Q: What does r2SCAN meta-GGA give for InGeBr₃ (R3̄) (remark: doubtful: it includes the strain energy of another functional's geometry)?
A: The formation energy is -0.72 eV per atom.

Task: estimate the r2SCAN meta-GGA result for cobalt on the zinc site in cubic ZnS (1/27 substitution).
Answer: net spin moment of the cell 3 μB and largest spin moment on one atom 2.421 μB

Q: What does DFT (PBEsol) give for IrAl3 (Cmcm)?
A: The volume is 15.3 Å³ per atom.

Q: What does PET-OMat-S (machine-learned potential) give for Cu₂MnSiS₄ (I4̄2m)?
A: The volume is 18.5 Å³ per atom.